compound & space group & system & functional & remark & result \\
\hline
zinc-blende ZnSe & - & interstitial carbon ($\mathrm{C_{i}}$), dopant-favourable growth limit, μ_C − μ_C(elemental) = 0 eV & r²SCAN with HSE06 band edges & a lower state may be missing; not checked against measurements & ΔE$_{f}$(q = +2) with the Fermi energy at the VBM 4.25 eV; ΔE$_{f}$(q = +1) with the Fermi energy at the VBM 4.57 eV; ΔE$_{f}$(q = 0) with the Fermi energy at the VBM 5.51 eV; ΔE$_{f}$(q = -1) with the Fermi energy at the VBM 7.44 eV; defect formation enthalpy with the Fermi energy at midgap 5.51 eV \\
tetragonal zirconium(IV) oxide & - & interstitial argon ($\mathrm{Ar_{i}}$), dopant-favourable growth limit, μ_Ar − μ_Ar(elemental) = 0 eV & r²SCAN with HSE06 band edges & a lower state may be missing; not checked against measurements & ΔE$_{f}$(q = +3) with the Fermi energy at the VBM 2.22 eV; ΔE$_{f}$(q = +2) with the Fermi energy at the VBM 3.21 eV; ΔE$_{f}$(q = +1) with the Fermi energy at the VBM 6.00 eV; ΔE$_{f}$(q = 0) with the Fermi energy at the VBM 7.45 eV; ΔE$_{f}$(q = -1) with the Fermi energy at the VBM 12.60 eV; defect formation enthalpy with the Fermi energy at midgap 7.45 eV \\
alpha-gallium sesquioxide & - & gallium-site gadolinium ($\mathrm{Gd_{Ga}}$), under the most favourable growth conditions for the dopant, Δμ_Gd = -4.96 eV and Δμ_Ga = -0.17 eV relative to the elemental phases & r²SCAN with HSE06 band edges & the guest's 4f shell is frozen; not checked against measurements & ΔE$_{f}$(q = +2) with the Fermi energy at the VBM 1.53 eV; ΔE$_{f}$(q = 0) with the Fermi energy at the VBM 2.23 eV; defect formation enthalpy with the Fermi energy at midgap 2.23 eV \\
zinc-blende GaAs & F-43m & interstitial Zn, in the growth that favours it most, with chemical potentials relative to the elements of 0 eV for Zn & r²SCAN with HSE06 band edges & a lower state may be missing; not checked against measurements & ΔE$_{f}$(q = +2) with the Fermi energy at the VBM 1.01 eV; ΔE$_{f}$(q = +1) with the Fermi energy at the VBM 1.86 eV; ΔE$_{f}$(q = 0) with the Fermi energy at the VBM 2.96 eV; defect formation enthalpy with the Fermi energy at midgap 2.37 eV \\
Si2CN4 & Aea2 & interstitial Al, with chemical potentials relative to the elements of -3.26 eV for Al & r²SCAN with HSE06 band edges & a lower state may be missing; the host itself is unstable; the chemical potentials are unsure; not checked against measurements & ΔE$_{f}$(q = +1) with the Fermi energy at the VBM 2.77 eV; ΔE$_{f}$(q = 0) with the Fermi energy at the VBM 5.31 eV; ΔE$_{f}$(q = -1) with the Fermi energy at the VBM 8.68 eV; ΔE$_{f}$(q = -2) with the Fermi energy at the VBM 13.58 eV; defect formation enthalpy with the Fermi energy at midgap 5.31 eV \\
4H-carborundum & P6$_{3}$mc & silicon-site vanadium, Wyckoff 2a site with 4 C neighbours, mean distance 1.88 Å, under the most favourable growth conditions, Δμ_V = -1.21 eV and Δμ_Si = -0.59 eV relative to the elemental phases & r²SCAN with HSE06 band edges & not checked against measurements & ΔE$_{f}$(q = +1) with the Fermi energy at the VBM 1.19 eV; ΔE$_{f}$(q = 0) with the Fermi energy at the VBM 2.66 eV; ΔE$_{f}$(q = -1) with the Fermi energy at the VBM 4.88 eV; ΔE$_{f}$(q = -2) with the Fermi energy at the VBM 8.64 eV; defect formation enthalpy with the Fermi energy at midgap 2.66 eV \\
β-moly disilicide & P6$_{2}$22 & interstitial aluminum ($\mathrm{Al_{i}}$), dopant-favourable growth limit, μ_Al − μ_Al(elemental) = -0.06 eV & r²SCAN with HSE06 band edges + a hydrogenic model with r²SCAN's band mass & an unsure finite-size correction; a lower state may be missing; not checked against measurements & ΔE$_{f}$(q = 0) with the Fermi energy at the VBM 6.97 eV \\
bixbyite yttrium sesquioxide & - & yttrium-site ruthenium ($\mathrm{Ru_{Y}}$), at the 8a Wyckoff position, CN = 6 (O), d$_{avg}$ = 2.28 Å, Δμ$_{i}$ = 0 for all exchanged species, referenced to the pure elements & HSE06 & a hybrid suits this metal reservoir poorly; not checked against measurements & ΔE$_{f}$(q = -3) with the Fermi energy at the VBM 22.10 eV; ΔE$_{f}$(q = -4) with the Fermi energy at the VBM 27.71 eV \\